Computed values

TaRuPd2 (#123), Hf_{Ta} defect, 1 out of 8
functional: DFT-HSE06
remark: doubtful: it includes the strain energy of another functional's geometry
energy of substitution: -0.9 eV

Zr2WTiTe8 (#2), Sc_{Zr} defect, 1 out of 6
functional: rVV10
energy of substitution: -0.5 eV